Calculated properties

* Hf<sub>3</sub>ZrO<sub>8</sub> (hafnium zirconium oxide) in Immm, (010) surface, 3.4 Å thick film: DFT (PBE) average distance from each atom to its closest neighbor 2.049 Å, height difference between the highest and lowest nuclei in the film 2.570 Å, shortest interatomic contact 2.036 Å
* Hf2 N1 P1 in R-3m, (11-20) surface, 5.1 Å thick film: DFT (PBE) average distance from each atom to its closest neighbor 2.324 Å, height difference between the highest and lowest nuclei in the film 4.108 Å, shortest interatomic contact 2.198 Å
* manganese bismuthide in P6<sub>3</sub>/mmc, (10-10) surface, 7.5 Å thick film: DFT (PBE) average distance from each atom to its closest neighbor 2.792 Å, height difference between the highest and lowest nuclei in the film 6.245 Å, shortest interatomic contact 2.734 Å
* hexagonal zinc monosulfide, (10-10) surface, 6.6 Å thick film: DFT (PBEsol) average distance from each atom to its closest neighbor 2.243 Å, height difference between the highest and lowest nuclei in the film 4.746 Å, shortest interatomic contact 2.205 Å
* Mg<sub>2</sub>ZnO<sub>3</sub> (magnesium zinc oxide) in Immm, (001) surface, 9.1 Å thick film: DFT (PBE) average distance from each atom to its closest neighbor 2.049 Å, height difference between the highest and lowest nuclei in the film 7.573 Å, shortest interatomic contact 2.007 Å
* As1 Cd1 I1 Zn1 in R3m, (11-20) surface, 8.9 Å thick film: DFT (PBEsol) average distance from each atom to its closest neighbor 2.489 Å, height difference between the highest and lowest nuclei in the film 7.693 Å, shortest interatomic contact 2.326 Å
* intermetallic NiAgCu<sub>2</sub> in P2<sub>1</sub>/m, (010) surface, 7.9 Å thick film: DFT (PBEsol) average distance from each atom to its closest neighbor 2.442 Å, height difference between the highest and lowest nuclei in the film 7.105 Å, shortest interatomic contact 2.356 Å
* WMoS3Se in Pm, sheet, 2 layers: PBE+D3(BJ) average distance from each atom to its closest neighbor 2.422 Å, thickness excluding van der Waals radii 9.433 Å, mean layer spacing 6.137 Å
* Al1 C1 In1 Te1 in R3m, (11-20) surface, 5.3 Å thick film: DFT (PBEsol) average distance from each atom to its closest neighbor 2.222 Å, height difference between the highest and lowest nuclei in the film 4.782 Å, shortest interatomic contact 1.924 Å
* copper, (001)-oriented film, around 7 angstroms thick, outermost copper swapped out for ruthenium: DFT (PBEsol) average distance from each atom to its closest neighbor 2.531 Å, thickness excluding van der Waals radii 5.681 Å, shortest interatomic distance between a substituted site and the remainder of the film 2.631 Å
* C1 Ge3 Si2 in Imm2, (100) surface, 3.6 Å thick film: DFT (PBEsol) average distance from each atom to its closest neighbor 2.108 Å, height difference between the highest and lowest nuclei in the film 5.464 Å, shortest interatomic contact 1.792 Å
* zirconium monosilicide, (010)-oriented film, around 10 angstroms thick, outermost zirconium swapped out for hafnium: DFT (PBE) average distance from each atom to its closest neighbor 2.566 Å, thickness excluding van der Waals radii 7.750 Å, shortest interatomic distance between a substituted site and the remainder of the film 2.637 Å
* S2 Se4 Sn3 in Cm, freestanding sheet, 2-layer slab: PBE+D3(BJ) average distance from each atom to its closest neighbor 2.651 Å, thickness excluding van der Waals radii 9.200 Å, mean layer spacing 5.962 Å
* intermetallic ScCoSn in Fmmm, (110) surface, 4.6 Å thick film: DFT (PBEsol) average distance from each atom to its closest neighbor 2.416 Å, height difference between the highest and lowest nuclei in the film 3.765 Å, shortest interatomic contact 2.271 Å
* S3 Se1 W2 in Cm, freestanding sheet, 2-layer slab: PBE+D3(BJ) average distance from each atom to its closest neighbor 2.428 Å, thickness excluding van der Waals radii 9.470 Å, mean layer spacing 6.160 Å
* elemental lead, (0001)-oriented film, around 15 angstroms thick, outermost lead swapped out for antimony: DFT (PBEsol) average distance from each atom to its closest neighbor 3.307 Å, thickness excluding van der Waals radii 11.18 Å, shortest interatomic distance between a substituted site and the remainder of the film 3.273 Å
* As1 In3 P1 Sb1 in P3m1, (11-20) surface, 4.4 Å thick film: DFT (PBEsol) average distance from each atom to its closest neighbor 2.582 Å, height difference between the highest and lowest nuclei in the film 3.191 Å, shortest interatomic contact 2.489 Å
* orthorhombic NiGe in Pnma, (010) surface, 5.2 Å film: DFT (PBEsol) average distance from each atom to its closest neighbor 2.308 Å, height difference between the highest and lowest nuclei in the film 3.327 Å, shortest interatomic contact 2.305 Å
* Ge1 Ru2 Si1 in P2<sub>1</sub>, (100) surface, 19.2 Å thick film: DFT (PBE) average distance from each atom to its closest neighbor 2.435 Å, height difference between the highest and lowest nuclei in the film 17.74 Å, shortest interatomic contact 2.390 Å
* MnNiTe<sub>2</sub> (manganese nickel telluride) in R-3m, (11-20) surface, 7.6 Å thick film: DFT (PBEsol) average distance from each atom to its closest neighbor 2.569 Å, height difference between the highest and lowest nuclei in the film 6.046 Å, shortest interatomic contact 2.511 Å
* intermetallic In<sub>2</sub>Ga in I4/mmm, (001) surface, 6.3 Å thick film: DFT (PBEsol) average distance from each atom to its closest neighbor 3.054 Å, height difference between the highest and lowest nuclei in the film 4.037 Å, shortest interatomic contact 3.054 Å
* AgCuCl<sub>2</sub> (silver copper chloride) in P3m1, (11-20) surface, 5.9 Å thick film: DFT (PBE) average distance from each atom to its closest neighbor 2.326 Å, height difference between the highest and lowest nuclei in the film 4.502 Å, shortest interatomic contact 2.237 Å
* intermetallic NbCd<sub>3</sub>, (111)-oriented film, around 12 angstroms thick, outermost cadmium swapped out for zinc: DFT (PBEsol) average distance from each atom to its closest neighbor 2.836 Å, thickness excluding van der Waals radii 9.419 Å, shortest interatomic distance between a substituted site and the remainder of the film 2.760 Å
* Cd5 Hg1 Se3 Te3 in Cm, (010) surface, 6.7 Å thick film: DFT (PBEsol) average distance from each atom to its closest neighbor 2.638 Å, height difference between the highest and lowest nuclei in the film 4.984 Å, shortest interatomic contact 2.576 Å